DFT results

Pd2HgCu3 [P4/mmm] | PET-OMAD-S (machine-learned potential) | elastic modulus C11 140.4 GPa | elastic modulus C12 159.4 GPa | elastic modulus C13 136.1 GPa | elastic modulus C33 192.9 GPa | elastic modulus C44 70.67 GPa
La2GaGe [Fm-3m] | PBEsol (remark: doubtful: the cell is unstable against strain in DFT) | elastic modulus C11 45.59 GPa | elastic modulus C12 69.16 GPa | elastic modulus C44 18.87 GPa
Zn2Sb [P63/mmc] | LDA (remark: doubtful: the cell is unstable against strain in DFT) | elastic modulus C11 65.80 GPa | elastic modulus C12 114.2 GPa | elastic modulus C13 51.02 GPa | elastic modulus C33 97.07 GPa | elastic modulus C44 10.42 GPa
Zr4MgSn [I422] | PET-OMat-S (machine-learned potential) | elastic modulus C11 110.8 GPa | elastic modulus C12 61.44 GPa | elastic modulus C13 63.24 GPa | elastic modulus C33 140.1 GPa | elastic modulus C44 -59.38 GPa
TiVGe [P4/nmm] | PET-MAD-S 1.6 (machine-learned potential) | elastic modulus C11 155.6 GPa | elastic modulus C12 177.4 GPa | elastic modulus C13 75.64 GPa | elastic modulus C33 288.3 GPa | elastic modulus C44 71.13 GPa
Au2ZrCl6 [P-3m1] | SevenNet-l3i5 (machine-learned potential) (remark: doubtful: it relaxed to a cell whose proportions differ from the given one's by over 8%) | elastic modulus C11 -60.62 GPa | elastic modulus C12 112.5 GPa | elastic modulus C13 0.75 GPa | elastic modulus C33 2.68 GPa | elastic modulus C44 0.19 GPa | ω_max(Γ) of the simulation cell 325.5 1/cm
AuTaF6 [P42/mcm] | SevenNet-0 (machine-learned potential) (remark: doubtful: the cell is unstable against strain in DFT) | elastic modulus C11 68.70 GPa | elastic modulus C12 52.65 GPa | elastic modulus C13 40.25 GPa | elastic modulus C33 57.47 GPa | elastic modulus C44 -7.49 GPa
LaNi2Ga2 [I4/mmm] | PBEsol (remark: doubtful: the cell is unstable against strain in DFT) | elastic modulus C11 153.9 GPa | elastic modulus C12 70.13 GPa | elastic modulus C13 87.08 GPa | elastic modulus C33 116.6 GPa | elastic modulus C44 -44.11 GPa
MnRuAuAl [F-43m] | AM05 (remark: doubtful: the cell is unstable against strain in DFT) | elastic modulus C11 161.5 GPa | elastic modulus C12 201.1 GPa | elastic modulus C44 108.9 GPa
BeCa3O4 [I-42m] | MACE-MPA-0 (machine-learned potential) (remark: doubtful: it relaxed to a cell whose proportions differ from the given one's by over 8%) | elastic modulus C11 193.1 GPa | elastic modulus C12 62.49 GPa | elastic modulus C13 80.29 GPa | elastic modulus C33 54.24 GPa | elastic modulus C44 42.68 GPa
RaCaPd2O6 [P3m1] | PET-MAD-S 1.6 (machine-learned potential) (remark: doubtful: the cell is unstable against strain in DFT) | elastic modulus C11 117.2 GPa | elastic modulus C12 37.68 GPa | elastic modulus C13 17.42 GPa | elastic modulus C33 269.3 GPa | elastic modulus C44 -0.95 GPa
HfPb2 [P4/nmm] | SevenNet-l3i5 (machine-learned potential) (remark: doubtful: the cell is unstable against strain in DFT) | elastic modulus C11 68.56 GPa | elastic modulus C12 68.44 GPa | elastic modulus C13 35.47 GPa | elastic modulus C33 90.44 GPa | elastic modulus C44 -18.00 GPa
SrVF6 [R-3m] | SevenNet-0 (machine-learned potential) | elastic modulus C11 51.63 GPa | elastic modulus C12 70.05 GPa | elastic modulus C13 37.58 GPa | elastic modulus C33 96.54 GPa | elastic modulus C44 2.52 GPa
HfWSi2C4 [P3m1] | PET-OMAD-S (machine-learned potential) (remark: doubtful: the cell is unstable against strain in DFT) | elastic modulus C11 331.8 GPa | elastic modulus C12 107.7 GPa | elastic modulus C13 130.5 GPa | elastic modulus C33 382.0 GPa | elastic modulus C44 -59.57 GPa
ZnAsSe [P-3m1] | PET-MAD-S 1.6 (machine-learned potential) | elastic modulus C11 92.79 GPa | elastic modulus C12 38.31 GPa | elastic modulus C13 12.37 GPa | elastic modulus C33 42.51 GPa | elastic modulus C44 -1.75 GPa
AgCuBr6 [R-3] | SevenNet-l3i5 (machine-learned potential) (remark: doubtful: it relaxed to a cell whose proportions differ from the given one's by over 8%) | elastic modulus C11 15.73 GPa | elastic modulus C12 12.64 GPa | elastic modulus C13 12.89 GPa | elastic modulus C33 22.92 GPa | elastic modulus C44 -12.95 GPa
Ti5Rh4Al [P4/mmm] | PBEsol (remark: doubtful: the cell is unstable against strain in DFT) | elastic modulus C11 184.3 GPa | elastic modulus C12 204.9 GPa | elastic modulus C13 160.3 GPa | elastic modulus C33 220.2 GPa | elastic modulus C44 59.74 GPa
NaBrF2 [P6_3/mmc] | PBEsol (remark: doubtful: the cell is unstable against strain in DFT) | elastic modulus C11 36.74 GPa | elastic modulus C12 13.11 GPa | elastic modulus C13 20.08 GPa | elastic modulus C33 70.11 GPa | elastic modulus C44 -5.33 GPa
V4NiZn [P4/mmm] | PBEsol (remark: doubtful: the cell is unstable against strain in DFT) | elastic modulus C11 285.8 GPa | elastic modulus C12 149.2 GPa | elastic modulus C13 127.2 GPa | elastic modulus C33 322.2 GPa | elastic modulus C44 87.09 GPa
HfCuCd [P4/nmm] | SevenNet-l3i5 (machine-learned potential) | elastic modulus C11 122.0 GPa | elastic modulus C12 77.34 GPa | elastic modulus C13 76.22 GPa | elastic modulus C33 192.5 GPa | elastic modulus C44 -17.13 GPa
RbBrCl2 [P6_3/mmc] | PBEsol | elastic modulus C11 11.18 GPa | elastic modulus C12 7.34 GPa | elastic modulus C13 8.16 GPa | elastic modulus C33 15.87 GPa | elastic modulus C44 -0.10 GPa
MnIn12 [Im-3] | SevenNet-l3i5 (machine-learned potential) | elastic modulus C11 38.67 GPa | elastic modulus C12 35.56 GPa | elastic modulus C44 0.23 GPa
Cd2Al [P-62m] | PET-OMAD-S (machine-learned potential) | elastic modulus C11 52.96 GPa | elastic modulus C12 62.81 GPa | elastic modulus C13 57.79 GPa | elastic modulus C33 79.96 GPa | elastic modulus C44 -0.80 GPa
ScZn3GaSe6 [R3m] | MACE-MPA-0 (machine-learned potential) | elastic modulus C11 64.64 GPa | elastic modulus C12 23.31 GPa | elastic modulus C13 1.49 GPa | elastic modulus C33 15.96 GPa | elastic modulus C44 -1.98 GPa
BaIrH6 [R-3m] | SevenNet-0 (machine-learned potential) | elastic modulus C11 42.27 GPa | elastic modulus C12 26.68 GPa | elastic modulus C13 22.08 GPa | elastic modulus C33 66.98 GPa | elastic modulus C44 -4.63 GPa
Au2SnCuIn2 [P-4m2] | SevenNet-l3i5 (machine-learned potential) | elastic modulus C11 72.46 GPa | elastic modulus C12 64.70 GPa | elastic modulus C13 59.74 GPa | elastic modulus C33 70.87 GPa | elastic modulus C44 -8.37 GPa
ScTi2N3 [P-3m1] | PBEsol (remark: doubtful: two programs disagree under PBEsol) | elastic modulus C11 512.5 GPa
AgIn2AlF6 [Fm-3m] | PBEsol (remark: doubtful: the cell is unstable against strain in DFT) | elastic modulus C11 84.81 GPa | elastic modulus C12 50.18 GPa | elastic modulus C44 -5.62 GPa
TaSi3C4 [R3m] | PBEsol (remark: doubtful: the cell is unstable against strain in DFT) | elastic modulus C11 418.9 GPa | elastic modulus C12 132.0 GPa | elastic modulus C13 93.55 GPa | elastic modulus C33 462.9 GPa | elastic modulus C44 -99.60 GPa
NaInF2Cl2 [P4/mmm] | PET-MAD-S 1.6 (machine-learned potential) (remark: doubtful: the cell is unstable against strain in DFT) | elastic modulus C11 140.0 GPa | elastic modulus C12 5.18 GPa | elastic modulus C13 12.74 GPa | elastic modulus C33 97.70 GPa | elastic modulus C44 -40.76 GPa
KBrCl2 [R-3m] | PET-OMAD-S (machine-learned potential) | elastic modulus C11 9.76 GPa | elastic modulus C12 10.71 GPa | elastic modulus C13 10.77 GPa | elastic modulus C33 17.37 GPa | elastic modulus C44 -1.75 GPa | ω_max(Γ) of the simulation cell 270.7 1/cm
KNaCdS2 [I-4m2] | PET-OMAD-S (machine-learned potential) | elastic modulus C11 57.80 GPa | elastic modulus C12 10.24 GPa | elastic modulus C13 8.37 GPa | elastic modulus C33 38.76 GPa | elastic modulus C44 -1.54 GPa